Simulation summary

Within HSE06 on r²SCAN geometries, an O atom (bonded to 2 In and 1 Ga at 1.86 to 2.14 Å) in amorphous InGaZnO$_{4}$ (a-InGaZnO$_{4}$) (defect-free, melt-quenched sample 1) (remark: such values missed their lab check; a learned potential made the glass; the sign means little, as η is near 1) is found to have an electric quadrupole coupling constant C_Q of the O-17 nucleus of 3.85 MHz.